N₃Sc₂Ti in P3̄m1 (cell parameters taken from Sc₂HfN₃) was studied in PBEsol+DMFT, where its largest long-lived d-shell local moment in the paramagnetic state equals 0.102 Bohr magnetons, its largest instantaneous d-shell moment m_inst equals 1.372 Bohr magnetons and its quasiparticle mass renormalisation equals 1.148.

Within PBEsol+DMFT, CdNi₄Sc in F4̄3m (uniaxial [001] strain of -2%) is found to have a largest long-lived d-shell local moment in the paramagnetic state of 0.108 Bohr magnetons, a largest instantaneous d-shell moment m_inst of 0.991 Bohr magnetons and a quasiparticle mass renormalisation of 1.556.

CaFePtSi₂ in I4̄m2 was studied in PBEsol+DMFT, where its largest long-lived d-shell local moment in the paramagnetic state equals 0.343 Bohr magnetons, its largest instantaneous d-shell moment m_inst equals 1.732 Bohr magnetons and its quasiparticle mass renormalisation equals 1.310.

AgNdNi₄ in F4̄3m was studied in PBEsol+DMFT, where its largest long-lived d-shell local moment in the paramagnetic state equals 0.169 Bohr magnetons, its largest instantaneous d-shell moment m_inst equals 1.015 Bohr magnetons and its quasiparticle mass renormalisation equals 1.714.